## (010) MnFeCo surface (space group Cmcm, No. 63)
DFT-r2SCAN results
work function Φ: 3.67 eV